low-density a-InGaZnO4 (ρ = 4.75 g/cm³), O atom (bonded to 1 In and 2 Zn; 3.29 Å from the defect) at an O vacancy holding two H (charge 0; as two H on metals; the missing O was bonded to 2 In and 1 Ga; nearest metals Ga at 1.9 Å, In at 2.3 Å, In at 2.3 Å, In at 3.5 Å and Zn at 4.0 Å)
functional: LAK on r²SCAN geometries
remark: such values missed their lab check; a learned potential made the glass
¹⁷O quadrupole coupling C_Q (eQV_zz/h): 2.61 MHz